Simulation summary

According to RPBE, the fcc Ir(111)/hcp Re(0001)/fcc Ir(111) junction with 4 atomic layers of Re (in bottom-up order, at most 1% strain, no twist between close-packed rows, electrodes mutually aligned) (remark: the same calculation in r2SCAN missed its lab check; an idealized interface) has a Re/upper Ir interface work of adhesion of 5.28 J m-2.
At the DFT (LDA) level, Ruddlesden-Popper Sr5Ti4O13 ((001) film at -0.5% biaxial strain, space group Ccce) (remark: not checked against measurements) shows a calculated energy gap of 1.88 eV.
At the HISS level, the H-P pair (H_{i}–P_{Si}) in 4H-SiC (quasi-cubic (k) Si site, total magnetic moment 0 μB for q = +2 and 1 μB for q = +1, metastable configuration for q = +1) (remark: one charge is never the lowest (negative U); it has rearranged away from the named sites; the pair isn't bound at some charges; such values missed their lab check) shows a reorganization energy in charge state +2, from the optimized geometry of charge state +1 of 0.85 eV.
At the LDA on r2SCAN geometries level, slip by 1/2[1-10] on (111) in AlAs (F-43m) (in the shuffle set, under 3% tensile strain along the plane's normal, counting the work against that constant stress) (remark: not checked against measurements) shows an unstable stacking energy, atoms relaxed only perpendicular to the fault plane of 1076 mJ/m².
According to DFT-r2SCAN, the Mg-Li pair (Mg_{Zn}–Li_{Zn}) in wurtzite ZnO (in the q = -1 charge state) has a Bader effective charge of an individual O atom at a distance of 3.4 Å from the defect center of -1.35 e, a Bader effective charge of an individual Zn atom at a distance of 3.9 Å from the defect center of 1.26 e and a mean Bader charge on 2 Zn atoms at 4.6 Å from the defect centre of 1.27 e.
At the rev-vdW-DF2 level, adsorbed CH4 on Al/Sc-terminated Al3Sc(111) (remark: this method missed its lab check on binding energies) shows an adsorption free energy in the harmonic approximation at 200 °C and 10 Pa of 0.68 eV, an adsorption free energy in the harmonic approximation at 300 °C and 10 Pa of 0.84 eV and an adsorption free energy in the harmonic approximation at 400 °C and 10 Pa of 1.01 eV.
According to ωB97M-V//ωB97X-D3(BJ), the gas-phase dissociation CrO2Br⁺ → CrOBr⁺ + O (remark: not checked against measurements; unsure, as CCSD(T) disagrees; the double hybrid and the other functionals disagree; a ground state's spin is unsure) has a fragmentation energy at 0 K of 2.75 eV.
At the DFT-HSE06 level, an interstitial O2 molecule in amorphous In-Ga-Zn oxide (In:Ga:Zn = 4:2:3) (at a site beside a void where it rests at charge 0 as a triplet O2 molecule, with O bonded to no metal, and O bonded to no metal) (remark: a learned potential made the glass; not checked against measurements, and a related check on crystals missed; one site in one model) shows a defect correlation energy U_eff of 0.55 eV.
According to PBE0-D3(BJ), gaseous VCl3(OSiMe3) has an electric dipole moment of 4.11 D, a HOMO level of -7.43 eV, a calculated E_gap (HOMO-LUMO) of 3.56 eV, a zero-point correction of 314.3 kJ/mol, a molar entropy under standard conditions of pressure, 298 K of 530 J/(mol K) and a harmonic frequency of the strongest IR band of 958 1/cm.
At the RPA+rSE@PBEsol//r2SCAN+rVV10 level, SiH4 adsorbed on amorphous Si3N4 (F: 4.3 nm⁻², NH: 4.3 nm⁻²) (non-dissociative adsorption, θ = 0.86 nm⁻²) (remark: not checked against measurements; one small patch, and a learned potential made the glass; the surface is metastable, as it has a lower form) shows a binding energy to the surface (negative if bound) of -0.26 eV.
At the ωB97M-V/SMD//B3LYP-D4 level, the first intermediate in the wet etching of silicon nitride by HF2⁻(aq), modeled as Si-N bond breaking in the Si(NH2)2F-NH2 cluster (3 further explicit waters, etchant at 1 mol/L, associative path; at this point: adduct) shows a bond order (Wiberg) of the Si–N linkage to the departing fragment of 0.77, an IAO charge on the central Si atom of 1.86 e and a q_IAO(leaving N) of -1.01 e.
At the scalar-relativistic r2SCAN level, the Cl–Pb pair (neutral atoms, isolated) (lowest-energy state found, with respect to the isolated atoms) (remark: not checked against measurements) shows a pair interaction energy at an interatomic distance of 0.3 Å of 8135.6 eV, a pair interaction energy at an interatomic distance of 0.35 Å of 5497.1 eV, a pair interaction energy at an interatomic distance of 0.4 Å of 3826.3 eV, a pair interaction energy at an interatomic distance of 0.45 Å of 2725.9 eV, a pair interaction energy at an interatomic distance of 0.5 Å of 1991.2 eV and a pair interaction energy at an interatomic distance of 0.6 Å of 1137.7 eV.